formula; symmetry; functional; heat of formation [eV per atom]
Al₃Cu₄ intermetallic; No. 139; MACE-MPA-0 (machine-learned potential); -0.15